{"formula": "monoclinic NbSe3", "sg": "P21/m", "xc": "r2SCAN+rVV10", "rms displacement at 298 K (Nb, a) [Å]": 0.079, "rms displacement at 298 K (Nb, b) [Å]": 0.076, "rms displacement at 298 K (Nb, c) [Å]": 0.078, "rms displacement at 298 K (Se, a) [Å]": 0.090, "rms displacement at 298 K (Se, b) [Å]": 0.084, "rms displacement at 298 K (Se, c) [Å]": 0.089}
{"formula": "trigonal CsHNaP", "sg": "P3m1", "xc": "r2SCAN+rVV10", "rms displacement at 298 K (Cs, c) [Å]": 0.166, "rms displacement at 298 K (Cs, perpendicular to c) [Å]": 0.161, "rms displacement at 298 K (Na, c) [Å]": 0.189, "rms displacement at 298 K (Na, perpendicular to c) [Å]": 0.153, "rms displacement at 298 K (P, c) [Å]": 0.174, "rms displacement at 298 K (P, perpendicular to c) [Å]": 0.132}